Calculations on a 2D slab of Mo3TeSe5 with GGA-PBE yield a formation energy per atom of -0.6 eV/atom.
With PBE+D3(BJ), we obtain for the trigonal Ga3As2Sb(11-20) surface (P3m1) (slab thickness = 4.1 Å) (remark: doubtful: it includes the strain energy of another functional's geometry) a surface energy per unit area of 0.6 J/m².
Calculations on the tetragonal Pb3S2Se(110) surface (I4/mmm) (slab thickness = 11.9 Å) with DFT-LDA yield a VBM depth below vacuum of 4.7 eV.
With HSE06@PBE, we obtain for a 2D slab of trigonal ordered InSe0.5S0.5 (P-3m1) (2L) a computed minimum direct band gap of 1.872 eV.